Calculated properties

amorphous InGaZnO₄ generated with a cooling rate of 3 K/ps, O atom (of a hydroxyl; neighbours In at 2.19 Å (which has 6 O), In at 2.20 Å (5 O), In at 2.29 Å (5 O); H at 0.997 Å; 1.0 Å from the defect) at interstitial H (charge +1; as a hydroxyl; nearest metals In at 2.5 Å, In at 2.7 Å, In at 2.7 Å, Zn at 2.7 Å and Ga at 2.7 Å) | LAK with a full core hole on r²SCAN geometries (remark: such values missed their lab check; a learned potential made the glass) | O K-edge onset energy relative to that of the same atom in the defect-free cell: 2.26 eV | shift in the center of gravity of the O K-edge absorption relative to the same atom without the defect: 0.93 eV